Simulation summary

r2SCAN meta-GGA run on Al2 Ni1 Y1 (Cmmm) finished: Y 4d partial density of states at the Fermi level per eV per Y atom = 0.88, Ni 3d partial density of states at the Fermi level per eV per Ni atom = 0.48, Al 3p partial density of states at the Fermi level per eV per Al atom = 0.43
r2SCAN meta-GGA run on Sc1 Zn3 (Fm-3m) finished: Bader volume averaged over Sc sites = 11.3 Å3, Bader volume averaged over Zn sites = 17.1 Å3
r2SCAN meta-GGA run on Hf1 Pd4 Sb4 Zr2 (Pm) finished: Bader volume averaged over Hf sites = 15.5 Å3, Bader volume averaged over Zr sites = 15.3 Å3, Bader volume averaged over Pd sites = 19.9 Å3, Bader volume averaged over Sb sites = 26.1 Å3
r2SCAN+U+rVV10 run on ordered CuBr₀.₅Cl₁.₅ (C2/m) finished: Vzz at the Br nucleus = -24.6 ×10²¹ V/m², η of the EFG at Br = 0.03, Br quadrupolar coupling constant CQ (absolute value) = 184 MHz, highest Br NQR frequency = 92.0 MHz
r2SCAN+rVV10 run on C18H34MnN4O14 (P-1) finished: occupation n_2p per C atom = 2.4, carbon 2p band centre (filled states only, valence band top at zero) = -6.65 eV, occupation n_2p per O atom = 4.9, oxygen 2p band centre (filled states only, valence band top at zero) = -5.45 eV
r2SCAN meta-GGA run on Ga6 Mg1 Pt1 (C2/m) finished: V/N = 18.4 Å³ per atom
r2SCAN+rVV10 shifted to the HSE06 gap run on Ag2 S1 Sn1 Te2 (Cmc2₁) finished: theoretical offset of the absorption onset above the band gap = 0.14 eV, photon energy at which the direct absorption coefficient reaches 10 μm⁻¹ = 1.34 eV, optical absorption coefficient for vertical transitions at a wavelength of 589 nm = 16 per μm, ideal solar cell efficiency for a 0.5 μm thick absorber with direct absorption only = 17.2 %
r2SCAN meta-GGA run on Ga1 Ni9 V2 (P4/mmm) finished: average QTAIM charge of V = 1.16 e, average QTAIM charge of Ni = -0.30 e, average QTAIM charge of Ga = 0.42 e